* InMoF6 in R-3, rhombohedral: r2SCAN+U nearest neighbours (Mo–F) 2.07 Å, nearest neighbours (In–F) 2.08 Å
* LiTlO2 in I41/amd, tetragonal: r²SCAN nearest neighbours (Tl–O) 2.24 Å, nearest neighbours (Li–O) 2.28 Å
* Ba2CaTe3 in P-3m1, trigonal: r2SCAN+rVV10 nearest neighbours (Ca–Te) 3.26 Å, nearest neighbours (Ba–Te) 3.47 Å
* TbFe3(BO3)4 in R32: r2SCAN+U nearest neighbours (B–O) 1.37 Å, nearest neighbours (Fe–O) 1.98 Å, nearest neighbours (Tb–O) 2.35 Å
* CoGaV3Se8 in R3m: r²SCAN nearest neighbours (Co–Se) 2.40 Å, nearest neighbours (Ga–Se) 2.40 Å, nearest neighbours (V–Se) 2.40 Å
* 1T-vanadium(IV) sulfide: r2SCAN+rVV10 nearest neighbours (V–S) 2.36 Å
* ScNi3Ga2 in P63/mmc, hexagonal: r²SCAN nearest neighbours (Ni–Ga) 2.39 Å, nearest neighbours (Sc–Ni) 2.71 Å
* Zr2CN in R-3m, rhombohedral: r²SCAN nearest neighbours (Zr–C) 2.32 Å, nearest neighbours (Zr–N) 2.33 Å